First-principles data

1. PdAs2 [Pnnm], (101) surface: learned potential, on a structure that it relaxed and DFT didn't adsorption energy of H by a learned potential, on a structure that it relaxed and DFT didn't -0.12 eV, adsorption energy of O by a learned potential, on a structure that it relaxed and DFT didn't 1.70 eV, adsorption energy of OH by a learned potential, on a structure that it relaxed and DFT didn't 0.19 eV
2. Ta₂N₃ [P4̄m2, no. 115], (001) facet, slab: large: learned potential, on a structure that it relaxed and DFT didn't adsorption energy of H by a learned potential, on a structure that it relaxed and DFT didn't -0.83 eV, adsorption energy of N by a learned potential, on a structure that it relaxed and DFT didn't 1.32 eV, adsorption energy of H less that of N by a learned potential, on a structure that it relaxed and DFT didn't -2.15 eV
3. Ta₆Au₃N₂ [C2/m, no. 12], (010) facet, slab: large: learned potential, on a structure that it relaxed and DFT didn't adsorption energy of H by a learned potential, on a structure that it relaxed and DFT didn't -1.18 eV
4. NiPt6Zn2 [C2/m], (310) surface, slab: large: learned potential, on a structure that it relaxed and DFT didn't adsorption energy of H by a learned potential, on a structure that it relaxed and DFT didn't -0.54 eV, adsorption energy of O by a learned potential, on a structure that it relaxed and DFT didn't 0.95 eV, adsorption energy of H less that of O by a learned potential, on a structure that it relaxed and DFT didn't -1.49 eV